formula  symmetry  functional  remark  log moment slope with log volume  hydrostatic bulk modulus [GPa]
Tb-Co-Ga compound TbCo3Ga2  P6/mmm, #191  r²SCAN  4f moments left out  1.44  132
Fe-Pd compound FePd8  I4/mmm, #139  r²SCAN  -  0.36  185
Ho-Co-Al compound Ho2Co2Al  Immm, #71  r²SCAN  4f moments left out  3.52  85.7
scandium hafnium cobalt germanide ScHf2Co4Ge4  Immm, #71  r²SCAN  -  4.06  149
Ni-Pd-Pt compound Ni4PdPt  Pmmm, #47  r²SCAN  -  0.67  209
Y-Ni-Rh compound Y3Ni8Rh  R-3m, #166  r²SCAN  -  2.23  147
nickel cobalt oxide NiCoO3  P-1, #2  r2SCAN+U  -  0.93  206
Pd-Pt-Ag compound Pd7Pt4Ag  P-3m1, #164  r²SCAN  -  6.94  198
Zr3TaCr8  R3m  r²SCAN  -  15.5  155
Sc-Mg-Fe compound Sc4Mg3Fe  P4/mmm, #123  r²SCAN  -  1.44  53.3
CaEu2Cu2O6  C2/c  r²SCAN  -  0.03  113
iron nickel iridium silicide Fe4NiIrSi2  P-4m2, #115  r²SCAN  -  0.56  225
La2AgSi2  C2/m  r²SCAN  -  0.72  69.1
NiPt  P1  r²SCAN  -  0.67  219
Sc-Bi compound Sc3Bi  I4/mmm, #139  r²SCAN  -  0.34  63.9
scandium indium telluride Sc5In2Te2  Cmce, #64  r²SCAN  -  0.19  68.7
manganese nickel telluride MnNi5Te  P4/mmm, #123  r²SCAN  -  1.44  140
scandium nickel silicide ScNi3Si2  P6/mmm, #191  r²SCAN  -  2.71  174
V-Co compound V3Co5  Cmmm, #65  r²SCAN  -  4.51  208
hafnium manganese germanide HfMn2Ge2  I4/mmm, #139  r²SCAN  -  1.71  125
V2CrSe4S2  P3m1, #156  r2SCAN+rVV10  -  0.40  31.6
Fe2Ni6Ga  C2/m  r²SCAN  -  0.65  195
magnesium manganese aluminum sulfide MgMnAlS4  Imma, #74  r²SCAN  -  0.39  80.5
strontium silver iron oxide Sr3AgFe2O8  Pmm2, #25  r2SCAN+U  -  0.32  132
lanthanum cobalt telluride La6CoTe2  P-62m, #189  r2SCAN+rVV10  -  4.96  50.3
copper tantalum selenide Cu2TaSe4  P-42m, #111  r2SCAN+rVV10  -  4.18  20.8
Sc-Co-Ir-Zn compound Sc4CoIr2Zn  R-3m, #166  r²SCAN  -  1.71  130
BaCrN2  Cmce  r²SCAN  -  0.99  87.3
strontium cobalt osmium oxide Sr2CoOsO6  P-1, #2  r2SCAN+U  -  0.08  147
Sb2P3O12  R-3, #148  r²SCAN  -  -0.03  55.8
strontium scandium titanium oxide Sr2ScTiO6  C2/m, #12  r²SCAN  -  0.43  154
MnAsSe4  C2/m  r2SCAN+rVV10  -  0.32  30.3